amorphous In-Ga-Zn-O (In:Ga:Zn = 2:1:1), Ga atom (bonded to 4 O; 2.71 Å from the defect) at interstitial H (charge -1; as H on metal; nearest metals Zn at 1.7 Å, In at 2.0 Å, Ga at 2.7 Å, In at 3.2 Å and In at 3.3 Å) by r2SCAN (remark: such values missed their lab check; a learned potential made the glass; usually not the lowest form at this charge) → quadrupole coupling C_Q of ⁷¹Ga -22.7 MHz, field-gradient asymmetry η 0.31
amorphous In-Ga-Zn-O (In:Ga:Zn = 3:1:2), O atom (bonded to 1 In, 1 Ga and 1 Zn; 3.51 Å from the defect) at an O vacancy (charge 0; the missing O was bonded to 1 In, 2 Ga and 1 Zn; nearest metals In at 1.7 Å, Ga at 2.0 Å, Zn at 2.1 Å, Ga at 2.2 Å and In at 3.7 Å) by r2SCAN (remark: not checked against measurements; a learned potential made the glass; it may ionize in a larger cell; with the core hole its sign may differ) → initial-state O 1s binding-energy shift (relative to its element's mean in the defect-free film) -0.25 eV, initial-state O 1s binding-energy shift (relative to the same atom without the defect) -0.02 eV